## Mn3 Nb2 Sc1 (space group P4/mmm)
r²SCAN results
nearest neighbours (Nb–Mn): 2.64 Å
nearest neighbours (Sc–Mn): 3.04 Å

## Dy1 Ge6 Mn6 (space group P6/mmm)
r²SCAN results
nearest neighbours (Mn–Ge): 2.52 Å
nearest neighbours (Ge–Ge): 2.53 Å
nearest neighbours (Dy–Ge): 2.80 Å

## Co2CrTe6 (space group R3)
r²SCAN results
nearest neighbours (Co–Te): 2.54 Å
nearest neighbours (Cr–Te): 2.69 Å

## Ba2 Pd1 Zn5 (space group Cmcm)
r²SCAN results
nearest neighbours (Zn–Zn): 2.55 Å
nearest neighbours (Pd–Zn): 2.62 Å
nearest neighbours (Ba–Pd): 3.26 Å
nearest neighbours (Ba–Zn): 3.29 Å